According to HISS, In<sub>2</sub>Tl<sub>3</sub>I<sub>5</sub> (space group C2/m, monoclinic) (remark: doubtful) has a hole mass (harmonic mean over directions) of 0.383 m_e. At the r2SCAN+rVV10 level, a free-standing 2D crystal of Nb<sub>2</sub>NiS<sub>6</sub> (space group C2/m, monoclinic) (1 layer thick) shows a work function of 5.8 eV.